When anti-Ruddlesden-Popper Sr4Sb2O (I4/mmm) is calculated with HSE06 hybrid DFT, the calculated Eg is 1.56 eV.